First-principles data

When orthorhombic Ti3Pd3GeSi2 [Imm2, No. 44] is calculated with GGA-PBEsol, the V/N is 16.6 Å^3/atom.
When tetragonal HfTiRuCo [P4mm, No. 99] is calculated with PET-OMat-S (machine-learned potential), the V/N is 15.2 Å^3/atom.